DFT results

Task: estimate the rev-vdW-DF2 result for CpH adsorbed on Ru/Si-terminated CsCl-type RuSi(110) (remark: this method missed its lab check on binding energies).
Answer: harmonic-oscillator adsorption free energy at 10 Pa, 200 °C -0.01 eV, harmonic-oscillator adsorption free energy at 10 Pa, 300 °C 0.27 eV and harmonic-oscillator adsorption free energy at 10 Pa, 400 °C 0.55 eV

Task: estimate the r²SCAN+rVV10 result for the band of the Ge-Si stretch of SiH3 bonded to Ge (mixed with the motion of the slab's own bonds; one mode per cell) at the reacting site after the step SiH4(g) → SiH3* + H* (at the two atoms of one dimer (bare Si and bare Ge)) on Si(001)-2×1 with adsorbed H on all spectator sites (2.4 nm² cell) (remark: not checked against measurements; this method's intensities are noisy on Si and Ge, and weak ones by twofold or more; the product may have lower forms).
Answer: infrared intensity per cell for polarization perpendicular to the surface 0.0 km/mol

Q: What does transition-state theory on r²SCAN+rVV10 give for the reaction Ru(EtCp)2 → C14H17Ru* + H* (by C-H scission; Ru(EtCp)2 = bis(ethylcyclopentadienyl)ruthenium) at a full inhibitor layer of pivalic acid (bound by tBuCOOH → C5H9O2* + ½ H2; 3.4 per nm²), less one molecule per cell, on clean (111) facet of Cu (1.48 nm² cell, gas at 10 Pa) (remark: not checked against measurements; the inhibitors move aside, over an unknown barrier; with estimated vibrations)?
A: The k_B T² d ln k/dT for the reaction from the adsorbed state at 250 °C is 1.08 eV, the log10(A / s⁻¹) for the reaction from the adsorbed state at 250 °C is 13.9, the log10 of the forward rate constant from the adsorbed state (s⁻¹) at 250 °C is 3.5, the log10 of the reverse rate constant in s⁻¹ at 250 °C is 3.8 and the log10 of the reactive uptake coefficient at 250 °C is -7.9.

Task: estimate the r²SCAN+rVV10 result for the Pd(001)/P4mm-KNbO3(001)/Pd(001) junction in short circuit (16 cation planes thick, ending in NbO2 below and KO above, fcc Pd strained to fit the film, abrupt single-domain model, polarized toward the top interface, planes counted from the interface that the polarization points away from) (remark: not checked against measurements).
Answer: DOS(E_F) of cation plane 7 2.9e-05 per eV per cation, DOS(E_F) of cation plane 8 2.8e-07 per eV per cation, DOS(E_F) of cation plane 9 1.5e-05 per eV per cation, DOS(E_F) of cation plane 10 1.9e-07 per eV per cation, DOS(E_F) of cation plane 11 0.00015 per eV per cation and DOS(E_F) of cation plane 12 2.2e-06 per eV per cation